Computed values

[ωB97M-V/C-PCM//B3LYP-D4] Si-F cleavage by OH⁻(aq) in Si(OH)3-F, no further explicit waters, etchant at 1 mol/L, associative path (remark: this method missed its lab check; with so few waters the barrier may be far off): Gibbs energy barrier at 25 °C (largest rise from the reactants or any minimum reached first) = 52.6 kJ/mol, log10 of the Eyring rate per bond in s⁻¹ (25 °C, 1 mol/L of etchant) = 3.6
[LC-ωPBE-D3(BJ)/SMD//B3LYP-D4] acetic-acid-assisted wet-etch step in which water cleaves the Si-O bond of Si(OSiH3)3-OH, a cluster representing SiO2, 3 further explicit waters, etchant at 1 mol/L, associative path (remark: this method missed its lab check): Gibbs energy barrier at 25 °C (largest rise from the reactants or any minimum reached first) = 67.1 kJ/mol, log10 of the Eyring rate per bond in s⁻¹ (25 °C, 1 mol/L of etchant) = 1.0
[PBE0-D3(BJ)/SMD//B3LYP-D4] aqueous cleavage of the Si-N bond of Si(SiH3)2(NH2)-NHSiH3 (a cluster model of silicon-rich nitride) by water (helped by H3PO4), 3 further explicit waters, etchant at 1 mol/L, associative path (remark: this method missed its lab check; probably overstates the barrier, as another protonated group would leave first; ωB97M-V's Si-N barriers are far below those from measured etch rates): Gibbs energy barrier at 25 °C (largest rise from the reactants or any minimum reached first) = 42.5 kJ/mol, log10 of the Eyring rate per bond in s⁻¹ (25 °C, 1 mol/L of etchant) = 5.4
[ωB97M-V/C-PCM//B3LYP-D4] aqueous-phase cleavage of the Si-O bond joining Si(CH3)2(OH) and OSi(OH)3 in a cluster model of a low-k organosilicate by HO2⁻ whose O-O bond is not broken, 3 further explicit waters, etchant at 1 mol/L, associative path (remark: this method missed its lab check): Gibbs energy barrier at 25 °C (largest rise from the reactants or any minimum reached first) = 67.8 kJ/mol, log10 of the Eyring rate per bond in s⁻¹ (25 °C, 1 mol/L of etchant) = 0.9
[LC-ωPBE-D3(BJ)/SMD//B3LYP-D4] the aqueous cleavage of the Ti-N bond of TiF3-NHTi(OH)3 (a cluster model of the oxidised surface of a nitride of Ti) by acid hydrolysis with H3O⁺, 3 further explicit waters, etchant at 1 mol/L, hydrolysis (remark: this method missed its lab check; the metal has fewer neighbors than in many solids, so may react far more easily than its film; the metal may hold too few waters; ωB97M-V's barriers on metals are below measured ones; forms with a further bridge, which can be much lower, were left out): Gibbs energy barrier at 25 °C (largest rise from the reactants or any minimum reached first) = 46.6 kJ/mol, log10 of the Eyring rate per bond in s⁻¹ (25 °C, 1 mol/L of etchant) = 4.6
[LC-ωPBE-D3(BJ)/SMD//B3LYP-D4] aqueous-phase scission of the aluminum–oxygen bond in AlF2(H2O)-OAl(OH)2(H2O) (a molecular model for Al2O3) by the HF2⁻ ion, 3 further explicit waters, etchant at 1 mol/L, a path on which the metal first binds the new group (remark: this method missed its lab check; the metal has fewer neighbors than in many solids, so may react far more easily than its film; the metal may hold too few waters; ωB97M-V's barriers on metals are below measured ones; forms with a further bridge, which can be much lower, were left out): Gibbs energy barrier at 25 °C (largest rise from the reactants or any minimum reached first) = 37.1 kJ/mol, log10 of the Eyring rate per bond in s⁻¹ (25 °C, 1 mol/L of etchant) = 6.3
[ωB97M-V/C-PCM//B3LYP-D4] aqueous cleavage of the Si-Si bond of SiH(OH)-Si on an edge of a ten-atom cage cut from silicon and capped with H, as on a (100) face (a cluster model of silicon) by acid hydrolysis with H3O⁺, 3 further explicit waters, etchant at 1 mol/L, an alternative to the lowest path found, direct path with no adduct (remark: this method missed its lab check; probably too high, as the hydronium must stay beside the bond): Gibbs energy barrier at 25 °C (largest rise from the reactants or any minimum reached first) = 158.1 kJ/mol
[r2SCAN-D4/SMD//B3LYP-D4] wet-etch step in which aqueous HF2⁻ breaks the Ge-O bond of the SiGe oxide model Ge(OH)3-OSiH3, 4 further explicit waters, etchant at 1 mol/L, associative path (remark: this method missed its lab check): Gibbs energy barrier at 25 °C (largest rise from the reactants or any minimum reached first) = 35.1 kJ/mol, log10 of the Eyring rate per bond in s⁻¹ (25 °C, 1 mol/L of etchant) = 6.6
[r2SCAN-D4/SMD//B3LYP-D4] the aqueous cleavage of the Si-H bond of Si(SiH3)3-H (a cluster model of silicon) by HF2⁻, 1 further explicit water, etchant at 1 mol/L, associative path (remark: this method missed its lab check; rough, as its top isn't a saddle; with so few waters the barrier may be far off): Gibbs energy barrier at 25 °C (largest rise from the reactants or any minimum reached first) = 88.4 kJ/mol, log10 of the Eyring rate per bond in s⁻¹ (25 °C, 1 mol/L of etchant) = -2.7
[DLPNO-CCSD(T)/CBS//B3LYP-D4 plus ωB97M-V/SMD solvation] aqueous Si(OH)2F-OSiH3 + HF reaction (Si–O cleavage, SiO2 cluster model), 4 further explicit waters, etchant at 1 mol/L, an alternative to the lowest path found, associative path (remark: this method missed its lab check): Gibbs energy barrier at 25 °C (largest rise from the reactants or any minimum reached first) = 48.7 kJ/mol
[PBE0-D3(BJ)/SMD//B3LYP-D4] W-O bond breaking by H2O in the water-solvated WO2(OH)-OWO2OH cluster model of WO3, 6 further explicit waters, in pure water, hydrolysis (remark: this method missed its lab check; the metal has fewer neighbors than in many solids, so may react far more easily than its film; the metal may hold too few waters; ωB97M-V's barriers on metals are below measured ones; forms with a further bridge, which can be much lower, were left out): Gibbs energy barrier at 25 °C (largest rise from the reactants or any minimum reached first) = 45.6 kJ/mol, log10 of the Eyring rate per bond in s⁻¹ (25 °C, in pure water) = 4.8
[r2SCAN-D4/SMD//B3LYP-D4] OH⁻-induced cleavage of the Si-C bond of Si(OH)3-CF3 in water (cluster model of an as-deposited or plasma-treated low-k film), 3 further explicit waters, etchant at 1 mol/L, associative path (remark: this method missed its lab check): Gibbs energy barrier at 25 °C (largest rise from the reactants or any minimum reached first) = 48.0 kJ/mol, log10 of the Eyring rate per bond in s⁻¹ (25 °C, 1 mol/L of etchant) = 4.4
[PBE0-D3(BJ)/SMD//B3LYP-D4] F⁻ attack on a Si(OH)F2-OSiH3 cluster representing SiO2 with Si–O bond rupture in aqueous medium, 4 further explicit waters, etchant at 1 mol/L, associative path (remark: this method missed its lab check): Gibbs energy barrier at 25 °C (largest rise from the reactants or any minimum reached first) = 61.3 kJ/mol, log10 of the Eyring rate per bond in s⁻¹ (25 °C, 1 mol/L of etchant) = 2.1
[LC-ωPBE-D3(BJ)/SMD//B3LYP-D4] the aqueous cleavage of the Si-N bond of Si(OH)3-NHSi(OH)3 (a cluster model of silicon nitride) by HF2⁻ with NH4⁺, 3 further explicit waters, etchant at 1 mol/L, its parts already together, an alternative to the lowest path found, associative path (remark: this method missed its lab check; ωB97M-V's Si-N barriers are far below those from measured etch rates): Gibbs energy barrier at 25 °C (largest rise from the reactants or any minimum reached first) = 51.0 kJ/mol
[ωB97M-V/SMD//B3LYP-D4] Si-Si scission by HF(aq) (Si model cluster: SiF3-SiH2SiH3), 3 further explicit waters, etchant at 1 mol/L, associative path (remark: this method missed its lab check; B3LYP-D4 and ωB97M-V disagree, so the saddle may be misplaced): Gibbs energy barrier at 25 °C (largest rise from the reactants or any minimum reached first) = 92.3 kJ/mol, log10 of the Eyring rate per bond in s⁻¹ (25 °C, 1 mol/L of etchant) = -3.4, log10 of the second-order Eyring rate constant per bond in L mol⁻¹ s⁻¹ (25 °C, dilute limit) = -3.4
[ωB97M-V/SMD//B3LYP-D4] Si cluster model SiH(SiH3)2-H undergoing Si-H oxidation by aqueous HO2⁻, no further explicit waters, etchant at 1 mol/L, multistep oxidation (remark: this method missed its lab check; probably too high, as this functional overestimates saddles with a long O-O bond; with so few waters the barrier may be far off): Gibbs energy barrier at 25 °C (largest rise from the reactants or any minimum reached first) = 64.0 kJ/mol, log10 of the Eyring rate per bond in s⁻¹ (25 °C, 1 mol/L of etchant) = 1.6, log10 of the second-order Eyring rate constant per bond in L mol⁻¹ s⁻¹ (25 °C, dilute limit) = 3.0
[LC-ωPBE-D3(BJ)/SMD//B3LYP-D4] the aqueous cleavage of the Ge-O bond of Ge(GeH3)2(OH)-OGeH3 (a cluster model of germanium's native oxide) by H2O2 (keeping its O-O bond), 3 further explicit waters, etchant at 1 mol/L, associative path (remark: this method missed its lab check): Gibbs energy barrier at 25 °C (largest rise from the reactants or any minimum reached first) = 91.8 kJ/mol, log10 of the Eyring rate per bond in s⁻¹ (25 °C, 1 mol/L of etchant) = -3.3
[ωB97M-V/SMD//B3LYP-D4] oxidative attack of aqueous H2O2, accompanied by the F⁻ ion, on the Si–Ge bond of the SiGe model cluster Si(GeH3)2(OH)-GeH3, 3 further explicit waters, etchant at 1 mol/L, its parts already together, an alternative to the lowest path found, multistep oxidation (remark: this method missed its lab check; rough, as a constrained structure stands in for a saddle; ωB97M-V's barriers for Ge and SiGe are far above those from measured etch rates): Gibbs energy barrier at 25 °C (largest rise from the reactants or any minimum reached first) = 79.7 kJ/mol
[LC-ωPBE-D3(BJ)/SMD//B3LYP-D4] Ge-Si bond breaking by H2O in the water-solvated GeH2(SiH3)-SiH3 cluster model of SiGe, 2 further explicit waters, in pure water, an alternative to the lowest path found, direct path with no adduct (remark: this method missed its lab check; ωB97M-V's barriers for Ge and SiGe are far above those from measured etch rates): Gibbs energy barrier at 25 °C (largest rise from the reactants or any minimum reached first) = 226.6 kJ/mol
[ωB97M-V/SMD//B3LYP-D4] the aqueous cleavage of the Si-O bond of Si(OH)2F-OSiH3 (a cluster model of SiO2) by F⁻, 2 further explicit waters, etchant at 1 mol/L, associative path (remark: this method missed its lab check): Gibbs energy barrier at 25 °C (largest rise from the reactants or any minimum reached first) = 55.0 kJ/mol, log10 of the Eyring rate per bond in s⁻¹ (25 °C, 1 mol/L of etchant) = 3.2, log10 of the second-order Eyring rate constant per bond in L mol⁻¹ s⁻¹ (25 °C, dilute limit) = 5.9
[DLPNO-CCSD(T)/CBS//B3LYP-D4 plus ωB97M-V/SMD solvation] aqueous-phase F⁻ attack that cleaves the Si–N bond of the SiN_x model cluster Si(NH2)F2-N(SiH3)2, 3 further explicit waters, etchant at 1 mol/L, a second alternative to the lowest path found, associative path (remark: this method missed its lab check; ωB97M-V's Si-N barriers are far below those from measured etch rates): Gibbs energy barrier at 25 °C (largest rise from the reactants or any minimum reached first) = 76.5 kJ/mol
[ωB97M-V/SMD//B3LYP-D4] aqueous-phase reaction of HF and H3O⁺ with the Si cluster model SiH(OH)2-SiH3 that breaks the Si–Si bond, 3 further explicit waters, etchant at 1 mol/L, its parts already together, associative path (remark: this method missed its lab check): Gibbs energy barrier at 25 °C (largest rise from the reactants or any minimum reached first) = 97.4 kJ/mol, log10 of the Eyring rate per bond in s⁻¹ (25 °C, 1 mol/L of preassociated etchant) = -4.3
[r2SCAN-D4/SMD//B3LYP-D4] hydrolytic Si–N scission by the acid H3O⁺(aq) in a Si(NH2)(OH)2-NH2 cluster representing silicon nitride, 3 further explicit waters, etchant at 1 mol/L, a second alternative to the lowest path found, associative path (remark: this method missed its lab check; ωB97M-V's Si-N barriers are far below those from measured etch rates): Gibbs energy barrier at 25 °C (largest rise from the reactants or any minimum reached first) = 31.7 kJ/mol
[r2SCAN-D4/SMD//B3LYP-D4] hydrolysis of the Si–N bond in the silicon nitride cluster model Si(OH)3-NHSiH3 by water in aqueous solution, no further explicit waters, etchant at 1 mol/L, an alternative to the lowest path found, associative path (remark: this method missed its lab check; ωB97M-V's Si-N barriers are far below those from measured etch rates): Gibbs energy barrier at 25 °C (largest rise from the reactants or any minimum reached first) = 117.4 kJ/mol